{"formula": "GaRu2CaC", "sg": "Cmcm", "xc": "DFT-r2SCAN", "400–700 nm absorption cross section per volume of a sphere in water in the small-particle limit [μm²/μm³]": 19, "700–1350 nm absorption cross section per volume of a sphere in water in the small-particle limit [μm²/μm³]": 5.4}